Computed values

fluorinated α-Al2O3(0001), with 15.3 bridging F per nm², then modified (O replaced by 2 F: 2.9 per nm²), recoil ejection of AlF from the surface, kick along the outward normal to the group AlF as a whole, which has 5 Al-F bonds to the surface and whose Al lies 1.35 Å below the highest atom, 1.37 nm² cell at 0 K, one trajectory after a recoil of 6.767 eV, the departing fragment being the kicked atoms with any ligands that hung on them, less any that have broken away / r²SCAN molecular dynamics (remark: may be off, as the trajectory didn't conserve energy well) / surface-ward force on the departing fragment at 9.86 fs: 3.65 eV/Å / surface-ward force on the departing fragment at 23.16 fs: 4.78 eV/Å / surface-ward force on the departing fragment at 38.45 fs: 3.26 eV/Å / surface-ward force on the departing fragment at 65.38 fs: 1.74 eV/Å / surface-ward force on the departing fragment at 101.28 fs: -1.92 eV/Å / surface-ward force on the departing fragment at 128.28 fs: 1.97 eV/Å
F/Al(100) at a coverage of 9.4 atoms/nm², recoil ejection of AlF from the surface, one trajectory at 0 K in a 1.27 nm² cell, AlF recoiling as a unit along the outward normal with 10.63 eV, with 4 Al-F bonds to the surface and Al 2.09 Å under the highest atom, departing fragment: kicked atoms with clinging ligands, less any broken away / r²SCAN molecular dynamics (remark: may be off, as the trajectory didn't conserve energy well) / surface-ward force on the departing fragment at 8.11 fs: 5.24 eV/Å / surface-ward force on the departing fragment at 16.87 fs: 5.81 eV/Å / surface-ward force on the departing fragment at 27.41 fs: 2.43 eV/Å / surface-ward force on the departing fragment at 40.27 fs: 1.76 eV/Å / surface-ward force on the departing fragment at 56.7 fs: 1.92 eV/Å / surface-ward force on the departing fragment at 73.41 fs: 0.89 eV/Å
N/Mo(110) at a coverage of 4.8 atoms/nm², recoil ejection of MoN from the surface, 10.92 eV outward recoil normal to the surface applied to all of MoN including shared ligands, one trajectory, 10 Mo-Mo, 1 Mo-N, 2 N-Mo bonds to the surface, Mo 0.94 Å below the highest atom, A = 0.84 nm², T = 0 K, fragment tracked as kicked atoms plus retained ligands, lost pieces excluded / r²SCAN molecular dynamics / surface-ward force on the departing fragment at 143.53 fs: 0.65 eV/Å / surface-ward force on the departing fragment at 191.17 fs: -0.03 eV/Å
amorphous SiO2 with OSiMe3 and OH coverages of 2.1 and 2.1 nm⁻² respectively, recoil ejection of Si(OH)2 from the surface, one trajectory at 0 K in a 1.45 nm² cell, Si(OH)2 recoiling as a unit along the outward normal with 17.43 eV, with 2 Si-O bonds to the surface and Si 4.83 Å under the highest atom, departing fragment: kicked atoms with clinging ligands, less any broken away / r²SCAN molecular dynamics (remark: may be off, as the trajectory didn't conserve energy well; a learned potential made the glass) / surface-ward force on the departing fragment at 86.69 fs: 0.57 eV/Å / surface-ward force on the departing fragment at 110.51 fs: 2.88 eV/Å / surface-ward force on the departing fragment at 138.64 fs: 4.20 eV/Å / surface-ward force on the departing fragment at 182.37 fs: -1.71 eV/Å / surface-ward force on the departing fragment at 226.12 fs: 2.58 eV/Å / surface-ward force on the departing fragment at 284.26 fs: -2.02 eV/Å
OH-covered a-HfO2 (6.7 per nm²), recoil ejection of Hf(OH) from the surface, one trajectory at 0 K in a 1.19 nm² cell, Hf(OH) recoiling as a unit along the outward normal with 14.71 eV, with 6 Hf-O bonds to the surface and Hf 2.22 Å under the highest atom, departing fragment: kicked atoms with clinging ligands, less any broken away / r²SCAN molecular dynamics (remark: may be off, as the trajectory didn't conserve energy well; a learned potential made the glass) / surface-ward force on the departing fragment at 14.8 fs: 5.57 eV/Å / surface-ward force on the departing fragment at 28.3 fs: 5.10 eV/Å / surface-ward force on the departing fragment at 46.3 fs: 4.29 eV/Å / surface-ward force on the departing fragment at 64.3 fs: -0.54 eV/Å / surface-ward force on the departing fragment at 85.3 fs: 6.62 eV/Å / surface-ward force on the departing fragment at 112.3 fs: 2.06 eV/Å
GaN(0001) with three Cl for every four top Ga atoms, recoil ejection of Ga from the surface, kick along the outward normal to the Ga atom, which has 3 Ga-N and 2 Ga-Cl bonds to the surface and lies 2.12 Å below the highest atom, 1.05 nm² cell at 0 K, one trajectory after a recoil of 7.093 eV, the departing fragment being the kicked atoms with any ligands that hung on them, less any that have broken away / r²SCAN molecular dynamics (remark: may be off, as the trajectory didn't conserve energy well) / surface-ward force on the departing fragment at 219.34 fs: 0.38 eV/Å / surface-ward force on the departing fragment at 373.72 fs: -1.09 eV/Å / surface-ward force on the departing fragment at 424.24 fs: 1.80 eV/Å / surface-ward force on the departing fragment at 488.8 fs: -0.69 eV/Å
H-terminated Si(100)-(2×1) (one H per dimer atom) after addition of 5.1 HCl per nm², recoil ejection of Cl from the surface, kick along the outward normal to the Cl atom, which has 1 Cl-Si bond to the surface and is outermost, 1.18 nm² cell at 0 K, one trajectory after a recoil of 4.585 eV, the departing fragment being the kicked atoms with any ligands that hung on them, less any that have broken away / r²SCAN molecular dynamics / surface-ward force on the departing fragment at 10.37 fs: 1.92 eV/Å / surface-ward force on the departing fragment at 22.62 fs: 2.45 eV/Å / surface-ward force on the departing fragment at 38.02 fs: 2.63 eV/Å / surface-ward force on the departing fragment at 60.02 fs: 2.66 eV/Å / surface-ward force on the departing fragment at 123.82 fs: 1.55 eV/Å / surface-ward force on the departing fragment at 233.82 fs: -0.05 eV/Å